Calculated properties

At the r²SCAN+rVV10 level, the reaction Al-O + NH3 → Al-NH2 + H-O of one molecule with one Al-O bond in non-crystalline Al3O3N (at one 1.86 Å bond picked as typical, with the attacked Al bonded to 5 O and 1 N, and the leaving O to 3 Al at angles of 129° and 140° to the bond, in the product) (remark: a learned potential made the glass; other bonds change too) shows a Bader charge on Al at the site of attack of 2.46 e, a partial charge (Bader) on the leaving O of -1.58 e, a net Bader charge on the reacting molecule's N of -1.68 e and a transferred-H Bader charge of 0.66 e.